Simulation summary

At the PBEsol level, the point defect Li(Nb) in NbS (P3m1) (1 in 18) shows a substitution energy of -0.71 eV.
At the HSEsol+SOC level, a (100) slab of PbO2 (Pnma) (16.3 Å film) shows an electron affinity χ of 7.33 eV.